Computed values

Within optB88-vdW//rev-vdW-DF2, the surface reaction Ru(CH2C(CH)CH2)_ads → Ru_ads + CH2C(CH)CH2_ads on Ru(10-11) (remark: this method puts whole depositions too far uphill) is found to have a reaction energy (each species adsorbed separately) of 0.03 eV.